Computed values

vdW-DF-cx run on ordered Mg0.8Zn0.2Ag [P4/mmm], (110) slab, 6.9 Å film finished: calculated bandgap energy = 0.00 eV
HSE run on D023 MgAg3 [I4/mmm], (100) surface, 10.2 Å film (remark: doubtful) finished: work function φ = 3.93 eV
r²SCAN run on Mg4Sc3Ag [P4/mmm], Hf substituting for Sc (14-fold site), 1 in 12 finished: substitution energy = 0.61 eV
HSE run on Cu2NiSnO4 [P2/m] finished: unit-cell edge length a = 5.368 Å, cell length b = 3.166 Å, c = 6.053 Å, ∠(a, c) of the conventional cell = 108.0 deg
HSE run on Ti6Cr2C3N5 [P1], neutral missing C atom (site 2 of 3), 32-atom cell finished: D(E) averaged from about 0.4 eV below to about 0.4 eV above E_F = 0.224 states/eV per atom, spin polarization near E_F = -12.43 %, total magnetic moment per cell = 9.401 μ_B, largest atomic spin magnetic moment = 2.661 μ_B
LDA run on MnRh6Al5 [Cmmm], (010) slab, 6.3 Å film (remark: doubtful: it includes the strain energy of another functional's geometry) finished: surface energy = 2.47 J/m²
GGA-PBEsol run on Ba2IrO3 [Immm], (010) slab, 4.0 Å film (remark: doubtful) finished: work function φ = 1.68 eV
HSE run on CaNi4Sb2 [P4_2/mnm] finished: D(E) averaged from about 0.4 eV below to about 0.4 eV above E_F = 0.542 states/eV per atom
HSE run on CaCu4Zn2, film with its surfaces parallel to the (101) planes, about 8 Å thick (on the ordered crystal's own axes), with Ag for the outermost Cu finished: work function φ = 4.24 eV
GGA-PBEsol run on Mg3HfTiMnN6 [C2] finished: Hill shear modulus = 149.2 GPa, Young's modulus (Voigt–Reuss–Hill average) = 360.5 GPa, Γ-point frequency of the computational cell's topmost phonon branch = 701.8 1/cm, largest atomic spin magnetic moment = 2.674 μ_B, excess enthalpy over a mechanical mixture of C2/m Mg3HfTi2N6 and C2/m Mg3HfMn2N6 = 7.092 meV per atom, ν_H = 0.208
PBEsol+DMFT run on Sc3Zr3MnSb2 [P-62m], neutral Sb vacancy, 27-atom cell finished: max. long-lived d moment (PM state) = 1.043 μ_B, maximum equal-time d-shell moment = 2.298 μ_B
r2SCAN+SOC run on Ba3Hg10In [C2/m], Au atom occupying a Hg lattice site (10-fold site), 1 in 20 (remark: doubtful: it includes the strain energy of another functional's geometry) finished: substitution energy = -0.05 eV